Simulation summary

Ni(N,N,N',N'-tetramethylethylenediamine)Cl2* + Al* → Ni(N,N,N',N'-tetramethylethylenediamine)Cl* + AlCl* on Ni(111), tmeda: tetramethylethylenediamine by RPBE//rev-vdW-DF2 (remark: this method puts whole depositions too far uphill) → reaction energy relative to isolated adsorbed species, without coadsorbate interactions -1.97 eV
(2×1)-reconstructed Si(100) surface with each dimer atom capped by a single H, etch step (*Si)2(*SiH)SiH + F2(g) → (*Si)(*SiH)SiHF + *SiF (F2 breaking the Si-Si back bond; doped with As; As in place of a subsurface Si, two bonds from the site), 1.18 nm² cell by HSE06-D3(BJ)//r²SCAN+rVV10 (remark: not checked against measurements; a state is metallic, and so sensitive to the k-mesh; for very heavy doping, and the dopant's effect is uncertain by about 0.1 eV; its electronic state is in doubt) → E(product) − E(separated reactants) -6.60 eV
(0001) face of beta-Si3N4 carrying 6.0 NH2 and 6.0 NH groups per square nanometer, etch step (*N)2Si(OH)2 + H2O(g) + H2O(g) → (*N)Si(OH)3 + *NH + H2O(g) (H2O breaking the Si-N back bond, with a second H2O as the proton's relay; once the site has reacted with 1 H2O; the site also has a dative bond to *NH2), 1.50 nm² cell by r²SCAN+rVV10 (remark: not checked against measurements; other bonds change too) → reaction energy from separated reactants to separated products at the most favorable site found -1.68 eV
reaction Ru(CH2CHCHCH2)(PhEt)* + O* → Ru(PhEt)* + CH2CHCHCH2O* on Ru(10-11), PhEt: ethylbenzene by r²SCAN+rVV10//rev-vdW-DF2 (remark: this method puts whole depositions too far uphill; an adsorbate's ring lies on the surface, and has nearly left its metal) → reaction energy relative to isolated adsorbed species, without coadsorbate interactions 0.78 eV